{"formula": "hydroxylated α-quartz SiO2(0001) (9.7 geminal OH/nm²)", "case": "B atom (bonded to 3 Cl, and to O of the surface) of intact adsorbed BCl3, surface coverage 0.70 nm⁻²", "xc": "r²SCAN+rVV10", "smallest bonded B–Cl distance [Å]": 1.82, "length of the longest boron–chlorine bond [Å]": 1.85, "B–O(surf) bond length [Å]": 1.55, "height z (z = 0 at the top heavy atom of the adsorbate-free surface) [Å]": 1.6}
{"formula": "bare Mo(110)", "case": "B atom (in BCl2; bonded to 2 Cl, and to 3 Mo of the surface) of the adsorbed product of the step BCl3 → BCl2* + Cl*, coverage 0.89 per nm²", "xc": "r²SCAN+rVV10", "remark": "the product may have lower forms", "smallest bonded B–Cl distance [Å]": 1.85, "length of the longest boron–chlorine bond [Å]": 1.92, "shortest B–Mo bond length to the surface [Å]": 2.20, "largest B(adsorbate)–Mo(surface) bond distance [Å]": 2.45, "height z (z = 0 at the top heavy atom of the adsorbate-free surface) [Å]": 1.6}
{"formula": "bare (0001) β-Si3N4", "case": "B atom (bonded to 3 Cl, and to N of the surface) of intact adsorbed BCl3, surface coverage 0.67 nm⁻²", "xc": "r²SCAN+rVV10", "remark": "the surface is metastable, as it has a lower form; at best metastable, as a reacted form is lower", "smallest bonded B–Cl distance [Å]": 1.88, "length of the longest boron–chlorine bond [Å]": 1.89, "B–N(surf) bond length [Å]": 1.51, "height z (z = 0 at the top heavy atom of the adsorbate-free surface) [Å]": 1.4}
{"formula": "(OH + H)/Si(100)-(2×1) (one pair per dimer, all OH on one side of the row)", "case": "B atom (in BCl2; bonded to 2 Cl, and to O of the surface) of reacted BCl3 (split into BCl2HO (with OH from the slab, with no bond to the surface) and Cl (on Si)), surface coverage 0.85 nm⁻²", "xc": "r²SCAN+rVV10", "remark": "other products may be lower", "smallest bonded B–Cl distance [Å]": 1.76, "length of the longest boron–chlorine bond [Å]": 1.77, "B–O(surf) bond length [Å]": 1.33, "height z (z = 0 at the top heavy atom of the adsorbate-free surface) [Å]": 2.0}